Q: What does r2SCAN on r2SCAN+rVV10 geometries give for a surface S atom (bonded to H and Ge, and to Zn of the adsorbate; 0.2 Å below the adsorbate-free surface's top heavy atom) beside the adsorbed product of the step S-H* + ZnEt2 → S-ZnEt* + C2H6 on germanium (100) surface (2×1) whose dimers each carry one hydrogen atom and one SH group, with all the groups on the same side of the row (at a coverage of 0.78/nm²) (remark: the product may have lower forms)?
A: The S Bader charge (ground state) is -0.37 e and the final-state partial charge on S from Bader analysis, including the charge of the core hole is -0.30 e.

Q: What does DFT (r2SCAN) give for interstitial S (S_i) in IrSi (iridium monosilicide) (Pnma, no. 62) (most favorable site, S coordination: 1 Si + 3 Ir, host Si off-lattice)?
A: The Bader charge on S is -0.74 e and the S Bader volume is 14.2 Å³.